DFT results

Q: What does rev-vdW-DF2 give for Ta(CH3O)2(NH) adsorbed on the N termination of epsilon-TaN(10-11)?
A: The d(Ta_ads–N_surf), shortest is 2.12 Å, the nearest-neighbor distance from adsorbate Ta to surface Ta is 2.76 Å, the d(O_ads–Ta_surf), shortest is 2.14 Å, the d(N_ads–Ta_surf), shortest is 2.19 Å, the max. Ta-O bond length (adsorbate) is 2.06 Å and the max. C-O bond length (adsorbate) is 1.44 Å.

Task: estimate the vdW-DF2 result for Ta(NMe2)5 adsorbed on bare TiN(100) (coverage 0.86 per nm², intact).
Answer: length of the shortest adsorbate-to-surface Ta-N bond 2.28 Å